First-principles data

- amorphous indium gallium oxide (1:5 In:Ga) with one O replaced by Cl, O site, first coordination shell in the undefected structure: 3 Ga at 1.85, 1.90, 1.91 Å: HISS (remark: a learned potential made the glass; not checked against measurements; one site in one model; includes a lasting rearrangement of the glass) O vacancy filling energy relative to ½Cl2 (q = 0 empty, q = +1 filled, EF at the CBM, negative if exothermic) -0.91 eV, O vacancy filling energy relative to ½Cl2 (q = +2 empty, q = +1 filled, EF at the CBM, negative if exothermic) -2.26 eV
- chlorine-on-oxygen substitutional defect in amorphous indium-gallium-zinc oxide (In:Ga:Zn molar ratio of 4:1:1), mean across sites: HSE06 (relaxed in HSE06) (remark: a learned potential made the glass; not checked against measurements; the sites that gave a value needn't be typical) O vacancy filling energy relative to ½Cl2 (q = +2 empty, q = +1 filled, EF at the CBM, negative if exothermic) -1.10 eV
- amorphous gallium zinc oxide (1:2 Ga:Zn) with one O replaced by Cl, O site, originally CN = 3 with r(O–Ga) = 1.86, 1.88 Å and r(O–Zn) = 1.96 Å: r2SCAN (remark: a learned potential made the glass; not checked against measurements; one site in one model; includes a lasting rearrangement of the glass) O vacancy filling energy relative to ½Cl2 (q = 0 empty, q = +1 filled, EF at the CBM, negative if exothermic) -2.26 eV, O vacancy filling energy relative to ½Cl2 (q = +2 empty, q = +1 filled, EF at the CBM, negative if exothermic) -2.75 eV
- F on O's site in amorphous InGaZnO4, at an O site originally bonded to Ga at 1.83 Å, Zn at 1.93 Å, Zn at 1.96 Å: DD-PBE0 (remark: a learned potential made the glass; not checked against measurements; one site in one model; includes a lasting rearrangement of the glass) O vacancy filling energy relative to ½F2 (q = 0 empty, q = +1 filled, EF at the CBM, negative if exothermic) -4.44 eV, O vacancy filling energy relative to ½F2 (q = +2 empty, q = +1 filled, EF at the CBM, negative if exothermic) -4.62 eV